Simulation summary

## amorphous In-Ga-Zn-O (In:Ga:Zn = 5:1:3), H atom (of a hydroxyl; nearest O at 0.966 and 2.44 Å; its O has In at 2.19 Å (which has 6 O), In at 2.21 Å (6 O), In at 2.44 Å (6 O)) at interstitial H (charge +1; as a hydroxyl; nearest metals Zn at 2.3 Å, In at 2.6 Å, In at 2.7 Å, In at 2.7 Å and Zn at 3.0 Å)
r²SCAN results
remark: such values missed their lab check, which had only other elements; a learned potential made the glass
quadrupolar coupling C_Q(²H): 0.301 MHz
quadrupolar asymmetry parameter η_Q: 0.04

## amorphous In-Ga-Zn oxide (In:Ga:Zn = 2:2:1), H atom (of a hydroxyl; nearest O at 0.986 and 1.70 Å; its O has Zn at 1.99 Å (which has 4 O), In at 2.15 Å (6 O)) at interstitial H (charge +1; as a hydroxyl; nearest metals Zn at 2.3 Å, Zn at 2.5 Å, In at 2.7 Å, Ga at 2.9 Å and Ga at 3.0 Å)
HSE06 on r2SCAN geometries results
remark: such values missed their lab check, which had only other elements; a learned potential made the glass; includes a lasting rearrangement of the glass
quadrupolar coupling C_Q(²H): 0.227 MHz
quadrupolar asymmetry parameter η_Q: 0.01

## amorphous In-Ga-Zn-O (In:Ga:Zn = 1:1:2), H atom (of a hydroxyl; nearest O at 0.997 and 1.70 Å; its O has Zn at 1.96 Å (which has 3 O), Zn at 1.96 Å (4 O), In at 2.44 Å (6 O)) at an O vacancy holding two H (charge +2; as one H on metal and a hydroxyl; the missing O was bonded to 1 In and 3 Zn; nearest metals Zn at 2.0 Å, Zn at 2.0 Å, In at 2.1 Å, Zn at 2.4 Å and Zn at 3.6 Å)
HSE06 on r2SCAN geometries results
remark: such values missed their lab check, which had only other elements; a learned potential made the glass
quadrupolar coupling C_Q(²H): 0.202 MHz
quadrupolar asymmetry parameter η_Q: 0.02

## amorphous In-Ga-Zn-O (In:Ga:Zn = 3:1:2), H atom (neighbours Zn at 1.63 Å (which has 3 O), In at 1.90 Å (5 O); nearest O at 2.58 and 2.66 Å) at an O vacancy holding two H (charge 0; as two H on metals; the missing O was bonded to 1 In, 1 Ga and 2 Zn; nearest metals Zn at 1.9 Å, Ga at 1.9 Å, Zn at 2.2 Å, In at 2.8 Å and Ga at 3.4 Å)
LAK on r2SCAN geometries results
remark: such values missed their lab check, which had only other elements; a learned potential made the glass
quadrupolar coupling C_Q(²H): 0.091 MHz
quadrupolar asymmetry parameter η_Q: 0.04

## amorphous In-Ga-Zn-O (In:Ga:Zn = 1:4:1), H atom (of a hydroxyl; nearest O at 1.008 and 1.58 Å; its O has Ga at 1.87 Å (which has 4 O), Ga at 2.11 Å (6 O), Ga at 2.22 Å (5 O)) at an O vacancy holding two H (charge +2; as one H on metal and a hydroxyl; the missing O was bonded to 1 In and 2 Ga; nearest metals Ga at 1.6 Å, Ga at 2.0 Å, In at 2.6 Å, Ga at 3.2 Å and Ga at 3.3 Å)
r²SCAN results
remark: such values missed their lab check, which had only other elements; a learned potential made the glass
quadrupolar coupling C_Q(²H): 0.172 MHz
quadrupolar asymmetry parameter η_Q: 0.08

## amorphous InGaZnO4 (cooled at 270 K/ps), H atom (of a hydroxyl; nearest O at 0.977 and 1.98 Å; its O has Zn at 2.00 Å (which has 4 O), In at 2.16 Å (5 O), In at 2.60 Å (6 O)) at interstitial H (charge +1; as a hydroxyl; nearest metals Zn at 2.3 Å, In at 2.5 Å, Zn at 2.8 Å, In at 2.9 Å and Zn at 3.1 Å)
HSE06 on r2SCAN geometries results
remark: such values missed their lab check, which had only other elements; a learned potential made the glass
quadrupolar coupling C_Q(²H): 0.264 MHz
quadrupolar asymmetry parameter η_Q: 0.05

## amorphous In-Ga-Zn-O (In:Ga:Zn = 1:3:6), H atom (of a hydroxyl; nearest O at 0.976 and 2.00 Å; its O has Zn at 1.95 Å (which has 4 O), Zn at 2.00 Å (4 O), Zn at 2.33 Å (5 O)) at interstitial H (charge -1; as a hydroxyl; nearest metals Zn at 2.3 Å, Zn at 2.4 Å, Ga at 2.4 Å, Zn at 2.7 Å and Zn at 2.9 Å)
HSE06 on r2SCAN geometries results
remark: such values missed their lab check, which had only other elements; a learned potential made the glass; metals trap two of the electrons, and in HSE06 such forms are almost never as stable as charge +1
quadrupolar coupling C_Q(²H): 0.260 MHz
quadrupolar asymmetry parameter η_Q: 0.04

## a-InZnO (In:Zn = 1:1), H atom (neighbours Zn at 1.64 Å (which has 3 O), In at 2.09 Å (5 O), In at 2.31 Å (4 O); nearest O at 2.36 and 2.36 Å) at interstitial H (charge -1; as H on metal; nearest metals Zn at 1.6 Å, In at 2.1 Å, In at 2.3 Å, Zn at 2.6 Å and Zn at 3.1 Å)
LAK on r2SCAN geometries results
remark: such values missed their lab check, which had only other elements; a learned potential made the glass; usually not the lowest form at this charge; includes a lasting rearrangement of the glass
quadrupolar coupling C_Q(²H): 0.047 MHz
quadrupolar asymmetry parameter η_Q: 0.67